First-principles data

SevenNet-0 (machine-learned potential) gives InAl2As2P [P3m1, No. 156] a formation energy from the elements of -0.4 eV atom⁻¹.
r2SCAN gives Hg6S5Te [P3m1] a formation energy from the elements of -0.2 eV atom⁻¹.
PBEsol predicts that ScPdZnSn [F-43m] has a formation energy from the elements of -0.6 eV atom⁻¹.
PBEsol predicts that TiAlC2 [P4/mmm, No. 123] has a formation energy from the elements of -0.1 eV atom⁻¹.
LDA gives C40 VSi2 [P6422, No. 181] (remark: doubtful: it includes the strain energy of another functional's geometry) a formation energy from the elements of -0.6 eV atom⁻¹. As measured, it has a formation enthalpy of -30 kcal/mol (298 K).
HSE06 predicts that Ni3In2Bi [P-6m2, No. 187] has a formation energy from the elements of -0.2 eV atom⁻¹.
PBEsol predicts that ordered Zr0.25Ti0.75B [Pmm2, No. 25] has a formation energy from the elements of -0.8 eV atom⁻¹.
PET-OMAD-S (machine-learned potential) gives TaNbSi [Fmmm, No. 69] a formation energy from the elements of -0.6 eV atom⁻¹.
r2SCAN gives LaZnPO [R-3m, No. 166] a formation energy from the elements of -2.1 eV atom⁻¹.
MS0 predicts that YScIn6 [P4/mmm] has a formation energy from the elements of -0.4 eV atom⁻¹.
HSE06 predicts that Fr2NaAlF6 [Fm-3m] has a formation energy from the elements of -3.2 eV atom⁻¹.
optB88-vdW predicts that CaYAgSe3 [Cmcm, No. 63] (remark: doubtful: it includes the strain energy of another functional's geometry) has a formation energy from the elements of -1.5 eV atom⁻¹.
r2SCAN predicts that ordered Cs0.2Rb0.8F [C2/m, No. 12] has a formation energy from the elements of -2.9 eV atom⁻¹.
r2SCAN gives Li2HfI6 [R-3] (remark: doubtful: it includes the strain energy of another functional's geometry) a formation energy from the elements of -1.4 eV atom⁻¹.
r2SCAN gives Hf2TiInC [P4/mmm, No. 123] a formation energy from the elements of -0.6 eV atom⁻¹.
SevenNet-0 (machine-learned potential) gives Hf2SnC MAX phase [P63/mmc] a formation energy from the elements of -0.8 eV atom⁻¹.
SCAN gives CaSnSe2 [P4/mmm, No. 123] a formation energy from the elements of -1.3 eV atom⁻¹.
PET-OMat-S (machine-learned potential) predicts that HgGa4Bi4Te [R3m, No. 160] has a formation energy from the elements of 0.0 eV atom⁻¹.
PET-OMAD-S (machine-learned potential) predicts that CaNbP2 [R-3m, No. 166] has a formation energy from the elements of -1.0 eV atom⁻¹.
PBEsol predicts that Au3VTe4 [P-43m] (remark: doubtful: two programs disagree under PBEsol) has a formation energy from the elements of -0.1 eV atom⁻¹.
PET-OMat-S (machine-learned potential) gives ordered In0.25Ga0.75N [R3m, No. 160] a formation energy from the elements of -0.3 eV atom⁻¹.
LDA predicts that Sr3STe2 [P-3m1, No. 164] has a formation energy from the elements of -1.9 eV atom⁻¹.
r2SCAN gives Mg2Cd2SeTe3 [Amm2, No. 38] a formation energy from the elements of -0.9 eV atom⁻¹.
LDA gives LiTeF6 [Fm-3m, No. 225] a formation energy from the elements of -2.3 eV atom⁻¹.